Computed values

| Formula | Case | Theory | Remark | Result |
|---|---|---|---|---|
| reaction chain-C6* → CCCC* + C2* on Al-terminated θ-CuAl2(001) | chain-C6: a chain of bare carbon atoms | optB88-vdW//rev-vdW-DF2 | not checked against measurements | reaction energy E_rxn, non-interacting separate adsorbates 0.20 eV |
| pristine W(110) | reaction HfCp(NMe2)3 → C11H22HfN3* + H* (by C-H scission; HfCp(NMe2)3 = (cyclopentadienyl)tris(dimethylamido)hafnium) at a full inhibitor layer of 1,3-dimethylimidazol-2-ylidene (bound by IMe → C5H7N2* + ½ H2; 3.4 per nm²), 1.48 nm² cell | rev-vdW-DF2//r2SCAN+rVV10 | not checked against measurements; a product has no bond to the surface, and might desorb | adsorbed-product state energy with respect to the isolated reactants 0.19 eV |
| amorphous SiO2 of ordinary density, built by bond switching | reaction Si-O + HF → Si-F + H-O of one molecule with one Si-O bond, at one 1.64 Å bond picked for a low transition state, with the attacked Si bonded to 4 O, and the leaving O to 2 Si at an angle of 129° to the bond | r2SCAN+rVV10 | this method missed its lab check on reaction energies; the glass is a bond-switching model | reaction energy relative to the gas-phase molecule and the pristine glass (negative = exothermic) -0.36 eV |
| cyclo[C(CCH3)CCHCHCH](a) → cyclo[C(CCH2)CCHCHCH](a) + H(a) step on a NiSi2(111) slab with Si termination | - | RPBE//rev-vdW-DF2 | not checked against measurements | reaction energy E_rxn, non-interacting separate adsorbates 0.55 eV |
| Si(100)-(2×1), with one H on each dimer atom | reaction Hf(MeCp)2Me(OMe) → Hf(MeCp)2(OMe)* + Me* (opening one of the surface's Si-Si bonds; Hf(MeCp)2Me(OMe) = methoxo(methyl)bis(methylcyclopentadienyl)hafnium), 1.18 nm² cell | rev-vdW-DF2//r2SCAN+rVV10 | not checked against measurements | adsorbed-product state energy with respect to the isolated reactants -0.62 eV |
| amorphous Si3N4 with 4.3 NH2 and 4.3 NH per nm² | reaction NH2* + aniline → NHPh* + NH3, 1.16 nm² cell | ωB97M-V//r2SCAN+rVV10 | not checked against measurements; its edge-sharing tetrahedra may be unusually reactive; one patch of a glass that a learned potential made; the slab has a lower form | adsorbed-product state energy with respect to the isolated reactants -0.81 eV; reaction energy between isolated reactants and isolated products -0.32 eV; ΔE_des (gaseous product) 0.50 eV |
| reaction Ti(CH3CH(CH3)O)3(CH3C(CH3)O)* → Ti(CH3CH(CH3)O)3* + CH3C(CH3)O* on Si-terminated C54-TiSi2(111) | - | rev-vdW-DF2 | this method puts whole depositions too far uphill | reaction energy E_rxn, non-interacting separate adsorbates -0.27 eV |
| hydrogenated amorphous silicon nitride (SiN:H) with 20% H (modelled as Si44N62H26) | reaction Si-N + H2 → Si-H + H-N of one molecule with one Si-N bond, at one 1.78 Å bond picked for a low product, with the attacked Si bonded to 4 N, and the leaving N to 3 Si at angles of 124° and 124° to the bond | r2SCAN+rVV10 | this method missed its lab check on reaction energies; the glass is a bond-switching model | reaction energy relative to the gas-phase molecule and the pristine glass (negative = exothermic) -0.69 eV |
| loss of one H atom from adsorbed CH2NCH2 to the Ir(111) surface, leaving CH2NCH* and H* | - | RPBE//rev-vdW-DF2 | not checked against measurements | reaction energy E_rxn, non-interacting separate adsorbates -0.37 eV |
| the reaction Al(CH2CHCH2)(CH3)* → Al(CH3)* + CH2CHCH2* on Al/Rh-terminated RhAl(110) | - | optB88-vdW//rev-vdW-DF2 | this method puts whole depositions too far uphill | reaction energy E_rxn, non-interacting separate adsorbates -0.46 eV |
| reaction Cu(CH3N(CH3)CH2C(CH3)O)(dmap)* → Cu(dmap)* + CH3N(CH3)CH2C(CH3)O* on Cu(111) | dmap: 1-dimethylamino-2-propoxide | r2SCAN+rVV10//rev-vdW-DF2 | this method puts whole depositions too far uphill | reaction energy E_rxn, non-interacting separate adsorbates 0.00 eV |
| elementary step HCOOH* → HCOO* + H* on C-covered Rh(111) with 4.0 preadsorbed C atoms per nm² | 1.01 nm² cell | optB88-vdW//rev-vdW-DF2 | not checked against measurements | reaction energy E_rxn, non-interacting separate adsorbates -0.22 eV |
| model native oxide of W: a-WO3, 4.1 OH nm⁻² | reaction O-H* + MoCl5 → O-MoCl4* + HCl at a full inhibitor layer of (dimethylamino)trimethylsilane (bound by SiMe3(NMe2) + H* → SiC3H9* + C2H7N; 2.7 per nm²), less one molecule per cell,, 1.46 nm² cell | HSE06-D3(BJ)//r2SCAN+rVV10 | not checked against measurements; a product has no bond to the surface, and might desorb; a surface atom is drawn up, over an unknown barrier; its electronic state is in doubt; may be too low, as electrons probably enter the slab's coarsely sampled conduction band; one patch of a glass that a learned potential made | adsorbed-product state energy with respect to the isolated reactants -0.53 eV; reaction energy between isolated reactants and isolated products -0.20 eV |
| loss of one H atom from adsorbed CH3C(CH3)OH to the Ni(111) surface, leaving CH3C(CH3)O* and H* | - | optB88-vdW//rev-vdW-DF2 | not checked against measurements | reaction energy E_rxn, non-interacting separate adsorbates -0.51 eV |
| splitting of surface-bound Al(CH3CH(CH2)CH3) into Al and CH3CH(CH2)CH3 adsorbates on an Al3Ti(110) slab terminated by a layer of aluminum | - | optB88-vdW//rev-vdW-DF2 | this method puts whole depositions too far uphill | reaction energy E_rxn, non-interacting separate adsorbates 0.50 eV |
| CCN* dissociation into CN* and C* on Ru(10-15) | - | optB88-vdW//rev-vdW-DF2 | not checked against measurements | reaction energy E_rxn, non-interacting separate adsorbates -0.67 eV |
| a-Ta2O5 (4.7 OH/nm²) | reaction RuCp2 → Ru(C5H5)* + C5H5* (RuCp2 = bis(cyclopentadienyl)ruthenium), 1.27 nm² cell | ωB97M-V//r2SCAN+rVV10 | not checked against measurements; one patch of a glass that a learned potential made; the slab has a lower form | adsorbed-product state energy with respect to the isolated reactants 1.12 eV |
| non-crystalline SiCN hydrogenated to 21 at.% H (cell formula Si46N32C26H28) | reaction Si-C + NH3 → Si-NH2 + H-C of one molecule with one Si-C bond, at one 1.96 Å bond picked for a low transition state, with the attacked Si bonded to 1 H and 3 C, and the leaving C to 4 Si at angles of 87°, 99° and 117° to the bond | PBE0-D3(BJ) on r2SCAN+rVV10 geometries | the same calculation in r2SCAN+rVV10 missed its lab check on reaction energies; the glass is a bond-switching model; this glass's gap and easiest reactions may be those of defects | reaction energy relative to the gas-phase molecule and the pristine glass (negative = exothermic) -0.75 eV |
| the reaction Ta(NH)I2* + H* → Ta(NH)I* + HI* on N-terminated ε-TaN(10-11) | - | RPBE//rev-vdW-DF2 | this method puts whole depositions too far uphill | reaction energy E_rxn, non-interacting separate adsorbates 2.20 eV |
| decomposition of adsorbed SiH3N(C(CH3)(NCH3))(CH3) to adsorbed N,N'-dimethylacetamidinate and adsorbed SiH3 over the Co/Si-terminated (100) surface of CoSi | Me-amd: N,N'-dimethylacetamidinate | optB88-vdW//rev-vdW-DF2 | not checked against measurements | reaction energy E_rxn, non-interacting separate adsorbates -0.29 eV |
| clean NiSi(010) (Pnma setting, b the shortest axis) | reaction [C4H9S]* + HfCl4 → Cl* + [C4H9S]HfCl3 at a full inhibitor layer of butanethiol (bound by BuSH → C4H9S* + H*; 4.4 per nm²), less one molecule per cell,, 1.13 nm² cell | r2SCAN+rVV10 | not checked against measurements; the reference layer relaxed to a lower form; the separated products may be too high; the slab has a lower form | reaction energy between isolated reactants and isolated products 0.88 eV |
| amorphous organosilicate dielectric (SiCOH) averaging 0.33 methyl groups per silicon atom (simulated as Si30C10O55H30) | reaction Si-O + HCl → Si-Cl + H-O of one molecule with one Si-O bond, at one 1.65 Å bond picked for a low transition state, with the attacked Si bonded to 3 O and 1 C, and the leaving O to 2 Si at an angle of 122° to the bond | PBE0-D3(BJ) on r2SCAN+rVV10 geometries | the same calculation in r2SCAN+rVV10 missed its lab check on reaction energies; the glass is a bond-switching model | reaction energy relative to the gas-phase molecule and the pristine glass (negative = exothermic) 0.11 eV |
| the reaction Ti(N(CH3)2)3(NH2)(Cp)* → Ti(N(CH3)2)3Cp(NH)* + H* on N/Ti-terminated TiN(100) | - | optB88-vdW//rev-vdW-DF2 | this method puts whole depositions too far uphill | reaction energy E_rxn, non-interacting separate adsorbates 0.43 eV |
| AlH(N(CH3)3)(a) → AlH(a) + N(CH3)3(a) on mixed Al/Co-terminated CoAl (110) | - | RPBE//rev-vdW-DF2 | this method puts whole depositions too far uphill | reaction energy E_rxn, non-interacting separate adsorbates 0.64 eV |